Relaxed structures from a DFT study of these cases:
- an inhibitor layer of (dimethylamino)dimethyl(octyl)silane (bound by SiMe2(nOct)(NMe2) → SiC12H28N* + ½ H2) on bare Ru(0001)
- a full inhibitor layer of (dimethylamino)dimethyl(octyl)silane (bound by SiMe2(nOct)(NMe2) → SiC12H28N* + ½ H2) on bare Ru(0001)

They can include metastable forms and reference structures, such as a clean host or a free molecule. Learned potentials proposed many of the starting structures, and made any amorphous part.

A slab (C36H84N3Ru100Si3), relaxed in r2SCAN+rVV10 with the first 50 atoms held:
226
Lattice="13.485 0 0 -6.7425 11.6784 0 0 0 32.5" pbc="T T F"
Ru 0 1.557 6
Ru 2.697 1.557 6
Ru 5.394 1.557 6
Ru 8.091 1.557 6
Ru 10.788 1.557 6
Ru -1.349 3.893 6
Ru 1.348 3.893 6
Ru 4.045 3.893 6
Ru 6.742 3.893 6
Ru 9.439 3.893 6
Ru -2.697 6.229 6
Ru 0 6.229 6
Ru 2.697 6.229 6
Ru 5.394 6.229 6
Ru 8.091 6.229 6
Ru -4.046 8.564 6
Ru -1.349 8.564 6
Ru 1.348 8.564 6
Ru 4.045 8.564 6
Ru 6.742 8.564 6
Ru -5.394 10.9 6
Ru -2.697 10.9 6
Ru 0 10.9 6
Ru 2.697 10.9 6
Ru 5.394 10.9 6
Ru 1.348 0.779 8.126
Ru 4.045 0.779 8.126
Ru 6.742 0.779 8.126
Ru 9.439 0.779 8.126
Ru 12.136 0.779 8.126
Ru 0 3.114 8.126
Ru 2.697 3.114 8.126
Ru 5.394 3.114 8.126
Ru 8.091 3.114 8.126
Ru 10.788 3.114 8.126
Ru -1.349 5.45 8.126
Ru 1.348 5.45 8.126
Ru 4.045 5.45 8.126
Ru 6.742 5.45 8.126
Ru 9.439 5.45 8.126
Ru -2.697 7.786 8.126
Ru 0 7.786 8.126
Ru 2.697 7.786 8.126
Ru 5.394 7.786 8.126
Ru 8.091 7.786 8.126
Ru -4.046 10.121 8.126
Ru -1.349 10.121 8.126
Ru 1.348 10.121 8.126
Ru 4.045 10.121 8.126
Ru 6.742 10.121 8.126
Ru 5.386 1.553 10.21
Ru 8.095 1.558 10.24
Ru 10.787 1.554 10.246
Ru 1.342 3.889 10.24
Ru -0.002 6.21 10.241
Ru 2.701 6.224 10.235
Ru 1.363 8.564 10.233
Ru 4.064 8.563 10.233
Ru -5.378 10.9 10.243
Ru 2.702 10.89 10.241
Ru 5.384 10.895 10.216
Ru -0.015 1.56 10.26
Ru 2.702 1.563 10.251
Ru -1.339 3.905 10.256
Ru 4.032 3.897 10.273
Ru 6.738 3.889 10.259
Ru 9.434 3.892 10.252
Ru -2.698 6.233 10.258
Ru 5.393 6.236 10.259
Ru 8.087 6.224 10.25
Ru -4.045 8.56 10.256
Ru -1.363 8.575 10.26
Ru 6.742 8.551 10.255
Ru -2.691 10.898 10.265
Ru -0.009 10.894 10.263
Ru 12.098 0.737 12.292
Ru 1.397 0.772 12.275
Ru 6.763 0.788 12.297
Ru 9.417 0.785 12.284
Ru 2.689 3.137 12.302
Ru 5.364 3.115 12.335
Ru 8.129 3.131 12.3
Ru 10.75 3.115 12.283
Ru 4.079 5.416 12.305
Ru 6.745 5.414 12.291
Ru 9.427 5.441 12.3
Ru -1.404 5.454 12.315
Ru -2.726 7.777 12.296
Ru 0.012 7.778 12.283
Ru 2.638 7.759 12.32
Ru 8.123 7.773 12.293
Ru -4.053 10.129 12.289
Ru 6.772 10.126 12.282
Ru 1.396 10.155 12.284
Ru 4.04 0.781 12.358
Ru -0.025 3.067 12.384
Ru 5.399 7.752 12.393
Ru -1.36 10.119 12.395
Ru 4.055 10.106 12.351
Ru 1.327 5.437 12.511
C 1.443 7.038 13.811
C 5.344 1.399 13.973
H 0.351 7.479 14.026
C 5.404 10.643 13.974
H 6.491 1.165 14.108
H 6.573 10.474 14.081
H 5.295 2.452 14.369
H 5.301 11.676 14.379
N -0.165 2.973 14.595
Si 0.521 4.689 14.629
H 11.269 3.508 14.722
H -1.797 5.813 14.691
H 7.267 6.553 14.745
N 5.558 7.797 14.729
H 7.632 8.293 14.721
H 0.422 0.954 14.782
H 1.741 2.128 14.826
N -1.317 10.248 14.758
H 11.598 1.788 14.914
H 1.78 7.056 14.853
H -1.82 8.208 14.925
H 0.422 9.07 14.88
H 0.728 10.806 14.859
H 5.102 5.754 14.991
H 3.703 6.837 15.032
H 2.582 9.044 15.025
H -3.199 9.303 15.002
C 0.713 1.948 15.145
C -1.511 2.787 15.149
C 6.957 7.531 15.132
C 0.062 10.028 15.242
H -4.361 11.416 15.192
Si 4.849 0.197 15.319
C 4.739 6.729 15.337
C -2.162 9.171 15.312
Si 4.991 9.425 15.314
C -0.945 5.643 15.369
H 2.799 4.873 15.641
H -0.613 6.624 15.712
C 3.213 9.419 15.829
C 3.103 0.059 15.945
H 2.923 10.457 16.017
C 1.808 4.675 16.062
H 0.671 1.935 16.244
H -1.505 2.908 16.242
H -1.342 5.117 16.24
H 7.064 7.518 16.226
H 2.796 1.031 16.338
H 0.11 10.023 16.339
H 4.806 6.758 16.436
H -2.105 9.149 16.41
H 5.026 2.72 16.522
H 1.874 3.664 16.478
H 6.908 0.795 16.55
H 7.066 9.973 16.552
H 12.162 0.287 16.689
H 3.046 8.842 16.741
C 5.851 0.725 16.834
C 6.01 9.882 16.837
H -3.655 11.035 16.784
H 1.547 6.674 16.873
H -3.291 6.903 16.941
C 1.53 5.635 17.225
H 7.984 5.572 17.243
C 5.383 2.094 17.352
H 7.338 2.964 17.415
C 5.548 11.202 17.466
H 5.622 4.767 17.551
H 0.518 5.474 17.615
H 5.969 9.084 17.592
H -0.94 11.659 17.637
H 4.558 11.073 17.919
H 0.761 0.192 18.036
H 4.516 1.968 18.012
H 3.536 5.642 18
C -3.116 6.814 18.018
C 6.47 2.883 18.078
H -2.458 5.953 18.167
H -0.872 2.107 18.35
H 8.907 4.54 18.31
C 8.263 5.427 18.295
H -2.574 7.704 18.347
H 1.873 10.466 18.275
C 2.52 5.472 18.373
C 13.264 0.06 18.508
C 5.981 4.273 18.464
H 1.814 8.2 18.495
H 2.495 4.425 18.705
H 8.443 7.535 18.664
C 9.061 6.634 18.773
H 3.515 7.995 18.885
H 6.804 2.332 18.966
C -0.66 1.375 19.14
H 5.107 4.174 19.118
C 7.01 5.179 19.131
H 8.819 0.295 19.158
H 6.532 6.144 19.343
C 2.497 7.865 19.282
C 1.803 10.921 19.265
H 6.665 10.985 19.294
H 1.304 2.157 19.539
C 2.262 6.387 19.567
H 0.754 10.882 19.573
H 11.878 1.224 19.674
H 9.261 6.535 19.846
H 1.232 6.245 19.916
H 3.74 10.27 19.953
C 0.378 1.951 20.094
H -0.325 3.991 20.073
H 7.298 4.767 20.106
C 2.694 10.214 20.28
H 2.908 6.085 20.4
C 2.328 8.749 20.513
H 0.638 1.191 20.842
C -0.077 3.215 20.811
H 1.291 8.683 20.864
H 1.871 4.014 21.234
H 2.646 10.749 21.234
H 2.95 8.349 21.322
H -1.007 3.003 21.354
C 0.963 3.752 21.787
H 0.192 5.778 21.924
H 1.249 2.95 22.477
C 0.476 4.955 22.584
H -0.4 4.698 23.184
H 1.247 5.326 23.261

A slab (C24H56N2Ru100Si2), relaxed in r2SCAN+rVV10 with the first 50 atoms held:
184
Lattice="13.485 0 0 -6.7425 11.6784 0 0 0 32.5" pbc="T T F"
Ru 0 1.557 6
Ru 2.697 1.557 6
Ru 5.394 1.557 6
Ru 8.091 1.557 6
Ru 10.788 1.557 6
Ru -1.349 3.893 6
Ru 1.348 3.893 6
Ru 4.045 3.893 6
Ru 6.742 3.893 6
Ru 9.439 3.893 6
Ru -2.697 6.229 6
Ru 0 6.229 6
Ru 2.697 6.229 6
Ru 5.394 6.229 6
Ru 8.091 6.229 6
Ru -4.046 8.564 6
Ru -1.349 8.564 6
Ru 1.348 8.564 6
Ru 4.045 8.564 6
Ru 6.742 8.564 6
Ru -5.394 10.9 6
Ru -2.697 10.9 6
Ru 0 10.9 6
Ru 2.697 10.9 6
Ru 5.394 10.9 6
Ru 1.348 0.779 8.126
Ru 4.045 0.779 8.126
Ru 6.742 0.779 8.126
Ru 9.439 0.779 8.126
Ru 12.136 0.779 8.126
Ru 0 3.114 8.126
Ru 2.697 3.114 8.126
Ru 5.394 3.114 8.126
Ru 8.091 3.114 8.126
Ru 10.788 3.114 8.126
Ru -1.349 5.45 8.126
Ru 1.348 5.45 8.126
Ru 4.045 5.45 8.126
Ru 6.742 5.45 8.126
Ru 9.439 5.45 8.126
Ru -2.697 7.786 8.126
Ru 0 7.786 8.126
Ru 2.697 7.786 8.126
Ru 5.394 7.786 8.126
Ru 8.091 7.786 8.126
Ru -4.046 10.121 8.126
Ru -1.349 10.121 8.126
Ru 1.348 10.121 8.126
Ru 4.045 10.121 8.126
Ru 6.742 10.121 8.126
Ru 10.787 1.549 10.244
Ru 5.383 1.551 10.221
Ru 8.097 1.561 10.24
Ru 1.344 3.89 10.239
Ru -0.006 6.206 10.234
Ru 2.7 6.227 10.233
Ru 1.361 8.565 10.231
Ru 4.061 8.569 10.209
Ru -0.01 1.56 10.253
Ru 2.7 1.558 10.26
Ru -1.34 3.9 10.251
Ru 4.032 3.898 10.266
Ru 6.737 3.892 10.258
Ru 9.429 3.893 10.256
Ru -2.701 6.233 10.259
Ru 5.393 6.236 10.254
Ru 8.085 6.227 10.251
Ru -4.051 8.563 10.258
Ru -1.364 8.576 10.26
Ru 6.744 8.562 10.251
Ru -5.393 10.899 10.262
Ru -2.697 10.9 10.264
Ru -0.009 10.896 10.262
Ru 2.702 10.893 10.253
Ru 5.395 10.9 10.253
Ru 12.106 0.741 12.283
Ru 1.361 0.752 12.292
Ru 6.753 0.805 12.298
Ru 9.448 0.775 12.29
Ru 2.704 3.13 12.301
Ru 5.367 3.122 12.324
Ru 8.12 3.135 12.298
Ru 10.756 3.114 12.285
Ru -1.405 5.446 12.296
Ru 4.09 5.442 12.307
Ru 6.734 5.449 12.307
Ru 9.434 5.453 12.309
Ru -2.725 7.766 12.3
Ru 0.007 7.75 12.283
Ru 2.655 7.767 12.323
Ru 5.382 7.789 12.3
Ru 8.089 7.78 12.307
Ru -4.069 10.116 12.303
Ru 4.041 10.108 12.301
Ru 6.747 10.104 12.306
Ru 1.381 10.152 12.292
Ru 4.072 0.786 12.364
Ru -0.026 3.064 12.388
Ru -1.356 10.108 12.392
Ru 1.324 5.448 12.491
C 1.461 7.042 13.8
H 6.511 1.176 14.14
C 5.353 1.32 14.06
H 0.362 7.389 14.057
H 5.249 2.349 14.477
H 0.762 9.22 14.5
H 1.584 1.632 14.646
N -0.086 2.917 14.582
Si 0.883 4.49 14.635
N -1.142 10.147 14.701
H 0.012 0.825 14.829
H 11.484 2.065 14.816
H -1.984 3.836 14.829
H 3.561 5.807 14.813
H 1.901 7.131 14.796
H 0.828 10.96 14.797
H -1.438 8.066 14.933
H 3.086 3.328 14.96
H -2.911 9.029 15.046
H 6.648 9.77 14.958
C 0.587 1.721 15.09
H 6.084 7.134 15.148
C 0.296 10.04 15.051
H -4.236 11.167 15.136
C -1.441 2.946 15.155
H 4.175 9.842 15.188
C -1.854 9 15.313
Si 4.949 0.037 15.361
H 4.804 11.465 15.36
C 2.51 4.066 15.541
H -1.085 5.813 15.531
H 5.385 4.541 15.668
H 4.548 7.753 15.721
C 3.383 5.299 15.776
C 4.803 10.476 15.825
C -0.114 5.481 15.909
C -3.553 11.507 15.918
C 6.211 9.914 15.962
C 5.541 7.434 16.057
H 0.433 9.842 16.121
H 0.692 1.761 16.184
H 0.432 6.367 16.238
H 2.834 0.794 16.288
H -1.403 2.934 16.252
C 4.731 5.009 16.418
H 2.839 6.017 16.404
H -1.749 9.01 16.408
H 2.276 3.592 16.506
H 6.853 10.645 16.469
H 7.031 0.415 16.609
C 6.265 8.596 16.729
H -0.293 4.864 16.794
H 4.314 10.559 16.802
H -3.593 10.806 16.756
C 5.977 0.382 16.906
H 5.608 2.502 16.917
H 7.309 8.308 16.902
C 5.407 6.246 17.002
H 4.588 4.278 17.218
H 6.405 5.976 17.369
C 5.677 1.686 17.642
H -0.849 11.211 17.599
H 5.825 8.756 17.724
H 4.838 6.571 17.884
H 4.702 1.639 18.144
H 7.724 2.046 18.095
H -2.328 5.625 18.333
H 8.72 4.8 18.462
C 6.776 2.033 18.644
H 6.348 4.133 18.592
H 9.382 3.221 18.83
H -1.712 4.053 18.835
C -2.097 5.007 19.205
C 6.575 3.371 19.344
C 9.01 4.142 19.292
H 6.867 1.231 19.388
H -1.294 5.496 19.758
H 5.695 3.312 19.995
C 10.151 4.79 20.066
C 7.784 3.841 20.15
H 9.81 5.748 20.475
H 7.512 4.749 20.701
H 8.044 3.091 20.907
H 10.405 4.164 20.928
